| Crystal | Symmetry | System | Functional | V/N [Å3/atom] |
|---|---|---|---|---|
| Y3Sc3InN7 (yttrium scandium indium nitride) | No. 160 | +1.5% uniaxial deformation along [0001] | PET-OMat-S (machine-learned potential) | 13.2 |
| SrNi3Cr4O12 (strontium nickel chromium oxide) | No. 204 | - | PBE+U | 10.2 |
| O6PbSnSrTi | No. 47 | pressurized to 2.5 GPa | DFT-PBE | 13.0 |
| BaCaTi2O6 (barium calcium titanium oxide) | No. 123 | ε_biax = +2.4% in the (110) plane | PET-OMat-S (machine-learned potential) | 12.9 |